Calculated properties

Q: What does DD-RSH-CAM give for vanadium substituting for Sr in cubic SrTiO3 (Pm-3m, no. 221)?
A: The closest vanadium–oxygen distance, charge state 0 is 2.04 Å, the off-center distance of the V dopant, charge state 0 is 0.88 Å, the closest vanadium–oxygen distance, charge state -1 is 2.04 Å and the off-center distance of the V dopant, charge state -1 is 0.89 Å.